Task: estimate the PBE+U result for Zn2VSeO7 [P21].
Answer: length of lattice vector a 5.329 Å, unit-cell parameter b 8.936 Å, length of lattice vector c 6.649 Å and cell angle beta (conventional cell) 100.3 degrees

Q: What does LDA give for Hf2RuNiSi2 [R-3m]?
A: The length of lattice vector a is 3.925 Å, the length of lattice vector c is 22.39 Å, the crystallographic density Dx is 9.554 g cm⁻³ and the average nearest-neighbor distance is 2.483 Å.

Task: estimate the PBE result for RuFeNiAl [F-43m, no. 216] (uniaxial strain ∥ [111]: -1.6%).
Answer: length of lattice vector a 5.865 Å, crystallographic density Dx 7.991 g cm⁻³, average nearest-neighbor distance 2.501 Å, shortest Al–neighbor distance in the first coordination shell 2.497 Å, maximum distance from Al to its first-shell neighbors 2.553 Å and mean lateral strain ε_lat 0.379 %

Q: What does PBEsol give for MgZn4O5 [R3m]?
A: The length of lattice vector a is 3.223 Å, the length of lattice vector c is 39.32 Å, the crystallographic density Dx is 5.153 g cm⁻³ and the average nearest-neighbor distance is 1.969 Å.